Simulation summary

Task: estimate the r2SCAN on HSE06 geometries result for the Sc<sub>Mg</sub>-V<sub>Mg</sub> associate in MgO (magnesium oxide) (#225) (charge +1, spin 1, about C2v symmetry, nucleus: O with 5 Mg at 2.12 to 2.23 Å, with the most spin, mean of 2 alike) (remark: HSE06, which gave the structure, may spread the hole too far; in a test radical the isotropic part was over 25% off the all-electron value).
Answer: isotropic ¹⁷O HFCC -37.8 MHz and ¹⁷O anisotropic HFCC A<sub>aniso</sub> (A∥ = A<sub>iso</sub> + 2A_aniso) -44.3 MHz

Task: estimate the rev-vdW-DF2//r2SCAN+rVV10 result for W(110) + 0.5 ML O (3-fold hollows, 2×1) (1.13 nm² cell).
Answer: Φ 5.27 eV

Task: estimate the DFT (r2SCAN) result for the Si<sub>Hf</sub>-V<sub>O</sub> associate in monoclinic hafnium oxide (#14) (on the O site with 3 Hf neighbours at a mean 2.08 Å, net spin 1 μB at charge -1 and 0 μB at charge -2) (remark: such energies were too low in their lab check).
Answer: vertical absorption energy for exciting an electron from the defect at charge -2 to the conduction band 0.85 eV

Task: estimate the DFT (r2SCAN) result for Al3Sc (Pm-3m) (L12 structure, in hydrostatic tension).
Answer: d(Al–Al) of the most stretched bond at a mean linear strain of 10% 3.176 Å

Task: estimate the r2SCAN with half a core hole result for an O atom (of a hydroxyl; neighbours Zn at 1.97 Å (which has 5 O), Zn at 2.07 Å (5 O), Zn at 2.09 Å (5 O); H at 0.970 Å; 0.97 Å from the defect) at interstitial H (charge +1; as a hydroxyl; nearest metals Zn at 2.4 Å, Zn at 2.4 Å, Zn at 2.5 Å, Zn at 2.7 Å and In at 2.7 Å) in amorphous In-Ga-Zn-O (In:Ga:Zn = 1:1:4) (1 eV broadening, energy scale calibrated to ZnO's measured peak) (remark: such values missed their lab check; a learned potential made the glass).
Answer: O K-edge absorption onset at a cross section of 0.25 Mb 533.68 eV, O K-edge XAS centroid (528–548 eV) 540.39 eV, location of the 1st of 2 maxima in the O K-edge absorption cross-section 539.5 eV and E<sub>peak</sub> (O K-edge XAS, 2nd of 2 peaks) 543.5 eV

Q: What does RPBE on r2SCAN geometries give for Nb diffusion by exchange with a vacancy in CuAl<sub>2</sub> (copper dialuminide) (#140) (on Al's site, paired with a vacancy of Al) (remark: not checked against measurements; activation energies built on it missed their lab check)?
A: The barrier to migration parallel to the (110) plane is 1.51 eV, the upper bound on the migration barrier for three-dimensional diffusion is 2.80 eV and the energy of the highest solute–vacancy exchange transition state above the lowest-energy solute–vacancy pair is 1.47 eV.

Task: estimate the DD-r2SCAN result for the C<sub>O</sub>-Mg<sub>Si</sub> associate in low quartz (silica) (in its lowest form at each charge) (remark: depends on the cell's size; the supercell may bias an open shell's anisotropy; not checked against measurements).
Answer: change in formation energy per unit tensile biaxial strain in the (001) plane for charge state +1 with the Fermi level at the valence band maximum 107 meV/%, rate of change of the formation energy with uniaxial-stress tensile strain along [100], q = +1, Fermi energy at the valence band edge, lowest value over orientations -14 meV/% and maximum strain derivative of the defect formation energy over orientations, uniaxial tension along [100], charge state +1, Fermi level at the VBM 147 meV/%

Task: estimate the r2SCAN with half a core hole result for an O atom (neighbours Ga at 1.84 Å (which has 4 O), Ga at 2.01 Å (4 O), Zn at 2.05 Å (5 O), Ga at 2.23 Å (5 O); 2.58 Å from the defect) at an O vacancy (charge +2; the missing O was bonded to 3 Ga; nearest metals Ga at 2.1 Å, Ga at 2.6 Å, Ga at 2.7 Å, Ga at 2.9 Å and Ga at 3.8 Å) in amorphous Ga-Zn oxide (Ga:Zn = 5:1) (remark: such values missed their lab check; a learned potential made the glass; includes a lasting rearrangement of the glass).
Answer: O K-edge XANES onset shift (same atom, with defect minus without) -0.72 eV and shift in the center of gravity of the O K-edge absorption relative to the same atom without the defect -0.49 eV

Task: estimate the RPBE//rev-vdW-DF2 result for O-precovered Mo(110) (10.7 O per nm²) with adsorbed MoI<sub>4</sub> (1.12 nm² cell) (remark: the same calculation in rev-vdW-DF2 missed its lab check on clean surfaces; the layer rearranges into a higher form than its reference, and a lower one may exist; it may split as it lands; the layer has a lower arrangement that the search missed).
Answer: E<sub>ad</sub> (negative = bound) -0.66 eV

Q: What does transition-state theory on r2SCAN+rVV10 give for one triplet O2 molecule in a-Y<sub>2</sub>Si<sub>2</sub>O<sub>7</sub> (at one cell's bottleneck, centred 1.76 Å from the nearest atom of the undisturbed glass, closest contact O to O 2.29 Å) (remark: not checked against measurements; a learned potential made the glass; the search can miss sites where the gas takes an electron or reacts; what the saddle joins is unconfirmed; the top is approximate, as no saddle converged; uncertain by an order of magnitude or more; a real film may be far more permeable)?
A: The log₁₀ gas permeability in mol·m/(m²·s·Pa), that cell, dilute limit, 25 °C is -49.5, the log₁₀ gas permeability in mol·m/(m²·s·Pa), that cell, dilute limit, 200 °C is -37.0, the log₁₀ gas permeability in mol·m/(m²·s·Pa), that cell, dilute limit, 400 °C is -30.6 and the log₁₀ gas permeability in mol·m/(m²·s·Pa), that cell, dilute limit, 900 °C is -24.1.

Task: estimate the HSE06 ΔSCF on r2SCAN+rVV10 geometries result for a C atom (bonded to 3 H and Al) of intact adsorbed AlMe2(OiPr) on bare β-Si3N4(0001) (coverage 0.67 per nm²) (remark: its lab check passed, but had no case like this; the surface is metastable, as it has a lower form; at best metastable, as a reacted form is lower).
Answer: binding energy E<sub>b</sub> of the carbon 1s level with respect to the vacuum level of the surface without adsorbates (calibrated to one measured line) 290.33 eV

Task: estimate the r2SCAN+rVV10 result for the reaction Ge-O + HCl → Ge-Cl + H-O of one molecule with one Ge-O bond in a-GeO<sub>2</sub> (at one 1.74 Å bond picked for a low product, with the attacked Ge bonded to 4 O, and the leaving O to 2 Ge at an angle of 136° to the bond) (remark: a learned potential made the glass).
Answer: change in zero-point energy on forming the prereaction complex from the gas-phase molecule and the empty glass 0.05 eV

Task: estimate the ωB97M-V//ωB97X-D3(BJ) result for the abstraction reaction O + Rh(Me-amd)(CO)<sub>2</sub> → OH + Rh(CH<sub>3</sub>NC(CH<sub>2</sub>)NCH<sub>3</sub>)(CO)<sub>2</sub> (gas phase) (Me-amd: N,N'-dimethylacetamidinate).
Answer: Eckart tunnelling factor κ at 100 °C for the highest TS 1, Eckart tunnelling factor κ at 200 °C for the highest TS 1, Eckart tunnelling factor κ at 300 °C for the highest TS 1 and Eckart tunnelling factor κ at 400 °C for the highest TS 1

Task: estimate the DD-RSH-CAM result for Li<sub>Ga</sub> in zinc-blende gallium phosphide (remark: a further charge may be stable).
Answer: maximum stable charge state 0.00 e and lowest stable charge state -2 e

Q: What does r2SCAN+rVV10 give for the reaction Sn-O + H2 → Sn-H + H-O of one molecule with one Sn-O bond in a-ZnSnO<sub>3</sub> (at one 2.09 Å bond picked as typical, with the attacked Sn bonded to 6 O, and the leaving O to 2 Sn and 1 Zn at angles of 98° and 108° to the bond) (remark: a learned potential made the glass)?
A: The change in zero-point energy on forming the prereaction complex from the gas-phase molecule and the empty glass is 0.19 eV.

Task: estimate the DD-RSH-CAM result for Ce<sub>Mg</sub> in magnesium aluminate spinel (#227) (remark: not checked against measurements).
Answer: 0–0 transition energy for electron capture starting from charge state +2 5.26 eV, relaxation energy for electron capture in charge state +2 1.29 eV, mean phonon energy E<sub>ph</sub> for capture of an electron by the +2 charge state 98 meV, lower limit of the Huang-Rhys parameter for electron capture at q = +2 13.2, classical nonradiative multiphonon (NMP) barrier for electron capture in charge state +2 3.05 eV and peak emission energy E<sub>em</sub> for electron capture at charge +2 (if radiative) 3.97 eV

Task: estimate the DFT (r2SCAN) result for interfacial Zr at coincident Ru(0001)/TaN(0001) (WC type, Ta-terminated) (one solute atom per 1.01 nm², matched at 16:13 surface cells, rotated by 13.9°, TaN strained by 2.2% and 2.2%) (remark: not checked against measurements; an idealized interface, with no sites tried inside the TaN; the host has moments that may be an artifact; the conductor would break within itself first).
Answer: E<sub>seg</sub>^FS, solute from a bulk substitutional site in Ru to the TaN fracture surface (negative = binding) -0.15 eV

Q: What does PBE0-D3(BJ)/SMD//B3LYP-D4 with 12 explicit outer waters give for the aqueous-phase deprotonation [Ce(C<sub>2</sub>H<sub>7</sub>O<sub>7</sub>P<sub>2</sub>)(H<sub>2</sub>O)<sub>7</sub>]³⁺ → [Ce(C<sub>2</sub>H<sub>6</sub>O<sub>7</sub>P<sub>2</sub>)(H<sub>2</sub>O)<sub>7</sub>]²⁺ + H⁺ (ligand, in any protonation state: 1-hydroxyethane-1,1-diphosphonate) (remark: the same calculation in ωB97M-V/SMD missed its lab check; the method's mean absolute error on like measurements is 2.2 log units)?
A: The pK_a at 25 °C is -4.6.

Q: What does r2SCAN with a full core hole give for an O atom (neighbours Zn at 1.99 Å (which has 4 O), In at 2.06 Å (5 O), In at 2.14 Å (6 O)) in amorphous In-Ga-Zn-O (In:Ga:Zn = 2:1:2) (defect-free, quenched sample 4, 1 eV broadening, energy scale calibrated to ZnO's measured peak) (remark: not checked against measurements; a learned potential made the glass)?
A: The O K-edge absorption intensity at the top of peak 1 of 4 (as a cross section) is 0.90 Mb, the O K-edge XAS peak cross-section (peak 2 of 4) is 0.78 Mb, the σ<sub>peak</sub> (O K-edge XAS, peak 3 of 4) is 0.63 Mb and the σ<sub>abs</sub> at the 4th of 4 O K-edge maxima is 0.46 Mb.

Task: estimate the r2SCAN ΔSCF result for an O atom (neighbours Ga at 1.87 Å (which has 4 O), Ga at 1.92 Å (5 O), In at 2.10 Å (6 O); 2.48 Å from the defect) at an O vacancy (charge +2; the missing O was bonded to 1 In and 2 Ga; nearest metals Ga at 2.1 Å, In at 2.2 Å, Ga at 2.6 Å, Ga at 2.8 Å and In at 3.6 Å) in a-InGaO (In:Ga = 2:1) (remark: not checked against measurements; a learned potential made the glass; includes a lasting rearrangement of the glass; without the cell's charged background, about 0.2 eV higher per unit of positive charge).
Answer: O 1s core-level binding energy shift relative to the O average in the defect-free film 0.47 eV

Q: What does harmonic transition-state theory on optB88-vdW//rev-vdW-DF2 give for decomposition of adsorbed Ru(CO)<sub>4</sub> to adsorbed Ru(CO)<sub>3</sub> and adsorbed CO on Ru(0001) with 7.9 preadsorbed O atoms per nm² (1.02 nm² cell) (remark: the same calculation in rev-vdW-DF2 missed its lab check on clean surfaces' barriers; a ligand is bound by another atom than usual)?
A: The log10(k<sub>f</sub>/s⁻¹) at 200 °C is 11.2, the log10(k<sub>f</sub>/s⁻¹) at 300 °C is 11.5 and the log10(k<sub>f</sub>/s⁻¹) at 400 °C is 11.7.

Q: What does r2SCAN+rVV10 give for HNMe2 adsorbed on GaAs(100)-(2×2), ending in As dimers with one H each (coverage 0.78 per nm², intact)?
A: The deformation energy of the surface is 0.07 eV, the adsorbate contribution to the deformation energy is 0.01 eV, the interaction energy between the distorted adsorbate and distorted surface is -0.62 eV and the nonlocal dispersion contribution to the adsorption energy is -0.32 eV.

Q: What does hybrid DFT (HSE06) give for Ga on Zr's site next to interstitial F in monoclinic ZrO2 (P21/c) (charge -1, spin 1/2, about C1 symmetry, nucleus: O with 1 O at 2.07 Å and 3 Zr at 2.22 to 2.27 Å, part of the defect and with the most spin) (remark: this charge is never the stable one)?
A: The principal component of A(¹⁷O) with the smallest absolute value is 44.0 MHz, the intermediate-magnitude principal value of the ¹⁷O hyperfine tensor is 44.6 MHz, the ¹⁷O A-tensor eigenvalue of largest magnitude is -256 MHz and the core correction A<sub>1c</sub> to the ¹⁷O Fermi-contact hyperfine coupling is 87.4 MHz.

Task: estimate the transition-state theory on rev-vdW-DF2//r2SCAN+rVV10 result for the reaction SH* → S* + H* (decomposition of an adsorbed fragment; the group's H moves to a surface Si atom that is two bonds from its site) at the two atoms of one dimer (Si-SH and Si-H) on otherwise clean Si<sub>0.5</sub>Ge<sub>0.5</sub>(001)-2×1 with its in-plane lattice constant fixed to that of Si (strain −2.0%) (2.36 nm² cell) (remark: r2SCAN+rVV10 missed its lab check on barriers; one random arrangement of the alloy; the reference surface relaxed to a lower form).
Answer: log10 of the rate coefficient for crossing the barrier, in s⁻¹, at 400 °C 8.6, log10 of the rate coefficient for crossing the barrier, in s⁻¹, at 600 °C 9.5, log10 of the rate coefficient for crossing the barrier, in s⁻¹, at 800 °C 10.0 and log10 of the rate coefficient for crossing the barrier, in s⁻¹, at 1000 °C 10.4